| formula | space group | theory | remark | result | experiment |
|---|---|---|---|---|---|
| Ca4PbPo5 | I4/mmm | r²SCAN+rVV10 | - | mean Ca Bader volume 15.5 Å³; mean Pb Bader volume 28.2 Å³; mean Po Bader volume 51.7 Å³ | - |
| Sc3InS | Pm-3m | r²SCAN | - | reflection dip wavelength λ_dip 420 nm; reflectance at the dip minimum 37 % | - |
| trigonal Sc-Ni-Pt-Ga compound Sc2Ni3PtGa2 | P3m1, #156 | r²SCAN | metallic, and in good metals electrons carry most of the heat | bulk/shear modulus ratio 2.96; speed of longitudinal sound waves 4.94 km/s; v_t 2.38 km/s; average sound speed v_avg 2.68 km/s; characteristic Debye temperature Θ 324 K; minimum lattice thermal conductivity 0.89 W/(m·K) | - |
| triclinic LiGeSe2 | P-1, #2 | r²SCAN | - | E_above_hull 0.0 meV atom⁻¹; E_coh per atom 3.37 eV/atom; density 4.14 g/cm^3 | LiGeSe2 (triclinic): density = 4.255 g/cm³ (X-ray density) |
| monoclinic NH4Sn(SO4)F | P21/c, #14 | r²SCAN+rVV10 | - | effective hole mass 2° away from the [101] direction 3.4 m_0; m_h* (29° from a*) 9.7 m_0; hole effective mass along the b axis 31 m_0 | - |
| C2H5N3NaO4PS | P-1 | r²SCAN+rVV10 | - | m_h* (4° from a*) 17 m_0 | - |
| TiMnIr2 | Fm-3m | r²SCAN | - | real part of the dielectric function at 633 nm 22; dielectric loss factor ε″ at 633 nm wavelength 34 | - |
| Ag2ZnSnTe4 | I-42m | r²SCAN+rVV10 | - | number of electrons in occupied 5p states per Sn atom 2.2; number of electrons in occupied 5s states per Te atom 1.8; occupied Te 5s band centre relative to E_F -11.57 eV; number of electrons in occupied 5p states per Te atom 4.6; occupied Te 5p band centre relative to E_F -2.90 eV | - |